DFT results

Within GGA-PBEsol, BaSrGeS4 (P21/m) (-2.4% uniaxial strain along [100], other dimensions held) is found to have a directionally averaged hole effective mass (harmonic mean) of 0.559 mₑ, a strain energy E_s of 3.521 meV atom⁻¹ and a uniaxial stress (tension positive) of -1.615 GPa.